{"formula": "F_O in a-Ga2O3", "case": "O site originally coordinated by three Ga at 1.86, 1.89 and 1.96 Å, Fermi level at the CBM, relative to ½F2 and ½O2", "xc": "DD-PBE0", "remark": "a learned potential made the glass; not checked against measurements; one site in one model; includes a lasting rearrangement of the glass", "E_form, charge state -1 [eV]": 0.06}
{"formula": "HfO2 (polar orthorhombic Pca2₁) doped with Fe on 18.8% of the cation sublattice and charge-balanced by vacancies on 4.69% of O sites", "case": "stress-free boundary conditions, one quasirandom Hf26Fe6O61 simulation cell, whole-cell polarization switching that swaps polar and spacer layers", "xc": "r2SCAN+rVV10", "remark": "an electronic state is unsure", "volume per cation site at the transition state [Å³]": 32.65, "theoretical energy band gap (at the transition state) [eV]": 1.52}
{"formula": "wurtzite ZnO", "sg": "P63mc", "case": "Ag on Zn's site next to interstitial H, charge 0, atom: O with 1 H at 0.98 Å and 3 Zn at 2.03 to 2.05 Å, 1.0 Å from the defect", "xc": "r2SCAN ΔSCF", "remark": "such values missed their lab check", "ΔE_B(O 1s) relative to the perfect crystal [eV]": 1.72, "initial-state term of ΔE_B(O 1s) (defective minus perfect crystal) [eV]": 1.23, "final-state term of the O 1s CLS (referenced to the defect-free bulk) [eV]": 0.49}
{"formula": "zincblende Ga0.75Sc0.25N with 50% Al cation substitution", "case": "fully relaxed Al24Sc12Ga12N48 supercell, one special quasi-random structure", "xc": "r2SCAN+rVV10", "lattice parameter a [Å]": 4.521}
{"formula": "single Ti atom on unsupported 1H-phase MoSe2 monolayer with one substitutional O at an upper-face Se site", "xc": "HSE06+rVV10 on r2SCAN+rVV10 geometries", "remark": "the same calculation in r2SCAN+rVV10 missed its lab check", "binding energy at the most stable site, relative to the free atom (positive = bound) [eV]": 3.32, "E_TS − E_free atom for penetration through the sheet [eV]": -1.73, "energy of the lowest-energy site referenced to the adatom on the pristine sheet [eV]": -1.46, "saddle-point energy for permeation through the sheet, relative to an adatom on the pristine sheet [eV]": 0.13}
{"formula": "an isolated pair of neutral Rb and Bi atoms", "case": "lowest electronic state found, classical scattering by the repulsive part of the potential, by centre-of-mass energy", "xc": "scalar-relativistic MP2", "remark": "not checked against measurements", "momentum-transfer cross section at 100 eV [Å²]": 5.89, "momentum-transfer cross section at 300 eV [Å²]": 3.66, "momentum-transfer cross section at 1000 eV [Å²]": 2.05, "momentum-transfer cross section at 3000 eV [Å²]": 1.11}
{"formula": "clean molybdenum (110) surface", "case": "reaction MoOF4 → MoOF3* + F* at a full inhibitor layer of butanethiol (bound by BuSH → C4H9S* + ½ H2; 5.9 per nm²), less one molecule per cell,, A = 1.54 nm² per cell", "xc": "r2SCAN+rVV10", "remark": "not checked against measurements; the inhibitors move aside, over an unknown barrier; the top may be a constrained point on the way into the layer", "saddle-point energy relative to the isolated reactants [eV]": -1.37}
{"formula": "amorphous In-Ga-Zn-O (In:Ga:Zn = 2:1:1)", "case": "In atom (bonded to 6 O; 3.50 Å from the defect) at an O vacancy holding one H (charge +1; as H on metal; the missing O was bonded to 1 In, 1 Ga and 2 Zn; nearest metals In at 1.9 Å, Zn at 2.0 Å, Zn at 2.1 Å, Ga at 2.2 Å and Ga at 3.6 Å)", "xc": "HSE06 on r2SCAN geometries", "remark": "such values missed their lab check, which had only other elements; a learned potential made the glass", "C_Q(¹¹⁵In) [MHz]": -363}